{"formula": "tetragonal Ta₂AuAl", "sg": "No. 99", "xc": "MACE-MPA-0 (machine-learned potential)", "mean atomic volume [Å3/atom]": 17.0}
{"formula": "monoclinic Ba₂VSeS₃", "sg": "No. 4", "xc": "PBEsol", "mean atomic volume [Å3/atom]": 26.3}